Calculated properties

HfY3N4 (Cmmm, no. 65) by Eliashberg theory (on r2SCAN's linear response, with PBEsol's spin-orbit correction) → Sommerfeld coefficient γ (r2SCAN, SOC-corrected where applicable) 3.66 mJ/(mol K²), r2SCAN superconducting critical temperature from the anisotropic Eliashberg equations with any spin–orbit coupling (SOC) correction applied 0.4 K, electron-phonon coupling constant λ 0.33, superconducting critical temperature Tc (isotropic Migdal–Eliashberg, r2SCAN, with any spin–orbit coupling correction) 0.1 K, clean-limit London penetration depth (r2SCAN, with any spin-orbit correction) 46 nm, intrinsic coherence length ξ0 (r²SCAN, SOC-corrected where applicable) 8775 nm
scheelite-type VYO4 (I4_1/a, no. 88), temperature: 300, grain: 20, mass of: Y, mass: 175.0 by Boltzmann equation in r2SCAN, with Y's mass set to 175 → κl,avg (300 K, BTE, r2SCAN, mass of one element modified) 6.35 W/mK, phonon thermal conductivity κph in the highest-κ direction at 300 K, from the Boltzmann equation with r2SCAN and a modified mass for one element 6.75 W/mK, r2SCAN BTE phonon thermal conductivity κph in the direction of poorest heat conduction at 300 K, with one element assigned a different mass 5.55 W/mK, r2SCAN-BTE phonon thermal conductivity anisotropy factor (highest/lowest direction) at 300 K after changing the atomic mass of one element 1.22, r2SCAN BTE isotope-pure κph at T = 300 K, averaged over directions, with one element assigned a different mass 6.36 W/mK, average frequency-normalised phonon broadening at 300 K from Boltzmann transport in r2SCAN with a modified mass for one element 1.68 %
(102)-oriented ordered HgGe0.5Si0.5As2 surface (I-4, no. 82) by GGA-PBEsol → surface formation energy 0.5 J m-2
ordered Mg0.75Zn0.25O (Pmn2_1, no. 31) by AMSET without the carriers' screening of phonons (r2SCAN's bands fitted to HSE06's, with spin-orbit coupling) → AMSET hole drift mobility at T = 900 K 0.0 cm2/V·s, maximum p-type power factor at 900 K from AMSET 1.2 μW/(cm K²), AMSET thermopower at 900 K for 10¹⁹ cm⁻³ hole doping 620 uV/K, maximum p-type thermoelectric figure of merit at 900 K (assumed κL) 0.11, AMSET hole mobility along the second-best axis at 900 K 0.0 cm2/V·s, hole POP scattering rate at 900 K (undoped crystal) 939.9 per ps
Si2TeSe2 (Cc, no. 9) by perturbation theory (r2SCAN) → electronic contribution to the dielectric constant as entered in AMSET 6.3
VBa2O4 (P2_1/c, no. 14) by r2SCAN+U (remark: the magnetic order is undecided) → largest local moment 0.69 μB, Js 0.10 T, energy by which FM order is favored over the best competing order 0.0 meV per magnetic atom
(110)-oriented CdTeO4 surface (Pbcn, no. 60) by r²SCAN → surface formation energy 0.6 J m-2
Ca2Si5N8 (Cc, no. 9), temperature: 300, mass of: Ca, mass: 7.0 by Boltzmann equation in the hybrid HSE06, with Ca's mass set to 7 → κC/(κP + κC) at T = 300 K (phonon BTE, HSE06, mass substitution on one element) 6.69 %, proportion of heat-carrying phonon scattering due to 4-phonon interactions at 300 K (Peierls-Boltzmann equation, HSE06 hybrid functional, one element assigned a different mass) 11.4 %, MFP above which phonons carry half of the heat at 300 K (HSE06 Boltzmann transport, mass of one element altered) 145.9 nm, a-axis phonon thermal conductivity κph at T = 300 K from HSE06 Boltzmann transport with one element's mass artificially changed 13.46 W/mK, lattice thermal conductivity along the b axis at 300 K from the Boltzmann transport equation in HSE06 with the atomic mass of one element changed 9.94 W/mK, c-axis κL at 300 K (HSE06, phonon BTE, one element's mass modified) 12.86 W/mK
SnTi3O8 (P2, no. 3) by derived from HSE06, and from the Bethe-Salpeter equation (on r2SCAN's bands, from G0W0's gap), with any spin-orbit correction → E_opt (lowest bright exciton, with any SOC correction) 3.90 eV
chalcopyrite AlCuTe2 by HISS → HISS-predicted energy gap 2.56 eV, theoretical Eg^dir − Eg (HISS) 0.01 eV; vs expt.: band gap 2.06 eV (chalcopyrite, 300 K)
GeSe2 (I-42d) by a calculation of effective masses (r2SCAN on HSE06's structure, without spin-orbit coupling) → vertical energy spacing from the valence band edge to the next band below 0.37 eV
ZrTiC (Imma) by r2SCAN, for the best-conducting or the mean polarisation (remark: above a zero of ε1 at 0.30 eV that is too damped to count) → first plasmon energy Ep (best-conducting or mean polarisation) 16.59 eV